Simulation summary

| crystal | system | method | Pt–N distance to the 3 nearest N neighbors [Å] | Pt–N bond-stretching force constant (3 nearest N neighbours) [eV/Å²] |
|---|---|---|---|---|
| β-silicon nitride | point defect Ptᵢ, neutral charge state | r²SCAN | 2.38 | 1.6 |